We ran r²SCAN+rVV10 on the antipolar Pbca phase of Hf₀.₅Zr₀.₅O₂ with Al substituted on 12.5% of the cation sites and 3.12% of the O sites vacant for charge compensation (in-plane lattice fixed to the polar phase's (001) plane at -2% biaxial strain, most stable orientation of this phase, one Hf₁₄Zr₁₄Al₄O₆₂ special quasirandom structure) (remark: not checked against measurements) and found that its smallest pseudocubic lattice constant is 4.897 Å, its middle pseudocubic lattice parameter is 5.124 Å and its length of the longest pseudocubic cell edge is 5.183 Å. When antipolar orthorhombic Pbca HfO₂ with cation fractions of 6.25% magnesium and 12.5% tantalum (0 GPa, Hf₂₆Ta₄Mg₂O₆₄ quasirandom supercell, single configuration) is calculated with r2SCAN meta-GGA (remark: not checked against measurements), the smallest pseudocubic lattice constant is 4.983 Å, the middle pseudocubic lattice parameter is 5.045 Å and the length of the longest pseudocubic cell edge is 5.207 Å. We ran DFT-LDA on polar orthorhombic (Pca21) HfO2 with Ba on 6.25% of the cation sites and compensating vacancies on 3.12% of the O sites (clamped to the polar phase's (111) plane at -2% biaxial strain, in its own lowest orientation, one quasi-random Hf30Ba2O62 cell) (remark: not checked against measurements) and found that its smallest pseudocubic lattice constant is 4.931 Å, its middle pseudocubic lattice parameter is 5.015 Å and its length of the longest pseudocubic cell edge is 5.187 Å. We ran DFT-LDA on the antipolar Pbca phase of Hf₀.₅Zr₀.₅O₂ with Ba substituted on 3.12% of the cation sites and 1.56% of the O sites vacant for charge compensation (in-plane lattice fixed to the polar phase's (111) plane at 0% biaxial strain, most stable orientation of this phase, one Zr₁₆Hf₁₅BaO₆₃ special quasirandom structure) (remark: not checked against measurements) and found that its smallest pseudocubic lattice constant is 4.985 Å, its middle pseudocubic lattice parameter is 5.051 Å and its length of the longest pseudocubic cell edge is 5.217 Å. When Pbca ZrO₂ doped with 3.12% Mg on the cation sublattice, with 1.56% charge-compensating plus 3.12% uncompensated vacancies on the O sublattice (0 GPa, Zr₃₁MgO₆₁ quasirandom supercell, single configuration) is calculated with r²SCAN+rVV10 (remark: not checked against measurements), the smallest pseudocubic lattice constant is 5.030 Å, the middle pseudocubic lattice parameter is 5.074 Å and the length of the longest pseudocubic cell edge is 5.247 Å. We ran r2SCAN meta-GGA on polar orthorhombic (Pca21) HfO2 with Gd on 6.25% of the cation sites and compensating vacancies on 1.56% of the O sites (clamped to the polar phase's (001) plane at +3% biaxial strain, in its own lowest orientation, one quasi-random Hf30Gd2O63 cell) (remark: not checked against measurements) and found that its smallest pseudocubic lattice constant is 4.981 Å, its middle pseudocubic lattice parameter is 5.201 Å and its length of the longest pseudocubic cell edge is 5.425 Å. We ran r2SCAN meta-GGA on antipolar orthorhombic Pbca ZrO₂ with cation fractions of 6.25% calcium and 12.5% tantalum (0 GPa, Zr₂₆Ta₄Ca₂O₆₄ quasirandom supercell, single configuration) (remark: not checked against measurements) and found that its smallest pseudocubic lattice constant is 5.040 Å, its middle pseudocubic lattice parameter is 5.098 Å and its length of the longest pseudocubic cell edge is 5.264 Å. When Al-Mo co-doped Pbcn HfO₂ (12.5 cat.% Al, 6.25 cat.% Mo) (0 GPa, Hf₂₆Al₄Mo₂O₆₄ quasirandom supercell, single configuration) is calculated with DFT-LDA (remark: not checked against measurements), the smallest pseudocubic lattice constant is 4.819 Å, the middle pseudocubic lattice parameter is 5.070 Å and the length of the longest pseudocubic cell edge is 5.572 Å. When the antipolar Pbca phase of HfO₂ with La substituted on 6.25% of the cation sites and 1.56% of the O sites vacant for charge compensation (in-plane lattice fixed to the polar phase's (001) plane at +2% biaxial strain, most stable orientation of this phase, one Hf₃₀La₂O₆₃ special quasirandom structure) is calculated with r2SCAN meta-GGA (remark: not checked against measurements), the smallest pseudocubic lattice constant is 4.968 Å, the middle pseudocubic lattice parameter is 5.158 Å and the length of the longest pseudocubic cell edge is 5.387 Å. When the antipolar Pbca polymorph of ZrO₂ containing 6.25% aluminum in its cation sublattice and 3.12% hydrogen in its anion sublattice (0 GPa, Zr₃₀Al₂O₆₂H₂ quasirandom supercell, single configuration) is calculated with r²SCAN+rVV10 (remark: not checked against measurements), the smallest pseudocubic lattice constant is 5.014 Å, the middle pseudocubic lattice parameter is 5.046 Å and the length of the longest pseudocubic cell edge is 5.225 Å. When polar orthorhombic (Pca21) HfO2 with N on 3.12% of the anion sites and compensating vacancies on 1.56% of the O sites (clamped to the polar phase's (111) plane at +2% biaxial strain, in its own lowest orientation, Hf32O61N2 cell) is calculated with DFT (PBEsol) (remark: not checked against measurements), the smallest pseudocubic lattice constant is 5.061 Å, the middle pseudocubic lattice parameter is 5.086 Å and the length of the longest pseudocubic cell edge is 5.281 Å. When non-polar orthorhombic (Pbcn) HfO2 with Sc on 6.25% of the cation sites and compensating vacancies on 1.56% of the O sites (clamped to the polar phase's (001) plane at 0% biaxial strain, in its own lowest orientation, one quasi-random Hf30Sc2O63 cell) is calculated with r2SCAN meta-GGA (remark: not checked against measurements), the smallest pseudocubic lattice constant is 5.030 Å, the middle pseudocubic lattice parameter is 5.240 Å and the length of the longest pseudocubic cell edge is 5.618 Å. When t-ZrO₂:Ag (P42/nmc) with 6.25% Ag on the cation sublattice and 4.69% charge-compensating V_O on the O sublattice (0 GPa, Zr₃₀Ag₂O₆₁ quasirandom supercell, single configuration) is calculated with r2SCAN meta-GGA (remark: not checked against measurements; the tetragonal cell has distorted in this method), the smallest pseudocubic lattice constant is 5.124 Å. We ran DFT (PBEsol) on non-polar orthorhombic (Pbcn) HfO2 with N on 1.56% of the anion sites and H on 1.56% of the anion sites (stress-free, Hf32O62NH cell) (remark: not checked against measurements) and found that its smallest pseudocubic lattice constant is 4.912 Å, its middle pseudocubic lattice parameter is 5.200 Å and its length of the longest pseudocubic cell edge is 5.707 Å. When Hf₀.₅Zr₀.₅O₂ in the tetragonal P42/nmc phase with 6.25% zinc and 6.25% tungsten substitution on the cation sublattice (0 GPa, Hf₁₄Zr₁₄Zn₂W₂O₆₄ quasirandom supercell, single configuration) is calculated with DFT (PBEsol) (remark: not checked against measurements; the tetragonal cell has distorted in this method), the smallest pseudocubic lattice constant is 5.055 Å, the middle pseudocubic lattice parameter is 5.075 Å and the length of the longest pseudocubic cell edge is 5.241 Å. When monoclinic (P21/c) ZrO2 with S on 1.56% of the anion sites (stress-free, Zr32O63S cell) is calculated with DFT-LDA (remark: not checked against measurements), the smallest pseudocubic lattice constant is 5.087 Å, the middle pseudocubic lattice parameter is 5.207 Å and the length of the longest pseudocubic cell edge is 5.217 Å. We ran r2SCAN meta-GGA on antipolar orthorhombic (Pbca) Hf0.25Zr0.75O2 with Y on 6.25% of the cation sites and compensating vacancies on 1.56% of the O sites (stress-free, one quasi-random Zr23Hf7Y2O63 cell) and found that its smallest pseudocubic lattice constant is 5.053 Å, its middle pseudocubic lattice parameter is 5.118 Å and its length of the longest pseudocubic cell edge is 5.272 Å. When monoclinic (P21/c) Hf0.5Zr0.5O2 with Ca on 6.25% of the cation sites and Ta on 12.5% of the cation sites (stress-free, one quasi-random Hf13Zr13Ta4Ca2O64 cell) is calculated with HSE06 hybrid DFT (remark: not checked against measurements), the smallest pseudocubic lattice constant is 5.137 Å, the middle pseudocubic lattice parameter is 5.185 Å and the length of the longest pseudocubic cell edge is 5.308 Å. We ran DFT (PBEsol) on monoclinic ZrO₂, space group P21/c, doped with aluminum (12.5% of cation sites) and containing 3.12% compensating oxygen vacancies (in-plane lattice fixed to the polar phase's (001) plane at +2% biaxial strain, most stable orientation of this phase, one Zr₂₈Al₄O₆₂ special quasirandom structure) (remark: not checked against measurements) and found that its smallest pseudocubic lattice constant is 5.076 Å, its middle pseudocubic lattice parameter is 5.109 Å and its length of the longest pseudocubic cell edge is 5.366 Å. We ran DFT (PBEsol) on antipolar orthorhombic (Pbca) HfO2 with Se on 1.56% of the anion sites (supercell of Hf₃₂O₆₃Se, σij = 0 for all components) (remark: not checked against measurements) and found that its smallest pseudocubic lattice constant is 5.015 Å, its middle pseudocubic lattice parameter is 5.059 Å and its length of the longest pseudocubic cell edge is 5.241 Å. We ran r2SCAN meta-GGA on antipolar orthorhombic Pbca Hf₀.₅Zr₀.₅O₂ with cation fractions of 3.12% calcium and 6.25% tantalum (0 GPa, Zr₁₅Hf₁₄Ta₂CaO₆₄ quasirandom supercell, single configuration) (remark: not checked against measurements) and found that its smallest pseudocubic lattice constant is 5.024 Å, its middle pseudocubic lattice parameter is 5.082 Å and its length of the longest pseudocubic cell edge is 5.248 Å. We ran r²SCAN+rVV10 on antipolar orthorhombic (Pbca) HfO2 with Al on 12.5% of the cation sites and compensating vacancies on 3.12% of the O sites (clamped to the polar phase's (001) plane at -2% biaxial strain, in its own lowest orientation, one quasi-random Hf28Al4O62 cell) (remark: not checked against measurements) and found that its smallest pseudocubic lattice constant is 4.874 Å, its middle pseudocubic lattice parameter is 5.055 Å and its length of the longest pseudocubic cell edge is 5.143 Å. We ran DFT-LDA on antipolar orthorhombic Pbca Hf₀.₅Zr₀.₅O₂ with cation fractions of 6.25% strontium and 12.5% niobium (0 GPa, Hf₁₃Zr₁₃Nb₄Sr₂O₆₄ quasirandom supercell, single configuration) (remark: not checked against measurements) and found that its smallest pseudocubic lattice constant is 4.981 Å, its middle pseudocubic lattice parameter is 5.031 Å and its length of the longest pseudocubic cell edge is 5.209 Å. We ran DFT (PBEsol) on Y/F co-substituted tetragonal Hf₀.₅Zr₀.₅O₂ of space group P42/nmc, with Y on 3.12% of cation sites and F on 1.56% of anion sites (0 GPa, Zr₁₆Hf₁₅YO₆₃F quasirandom supercell, single configuration) (remark: not checked against measurements) and found that its smallest pseudocubic lattice constant is 5.067 Å, its middle pseudocubic lattice parameter is 5.068 Å and its length of the longest pseudocubic cell edge is 5.181 Å.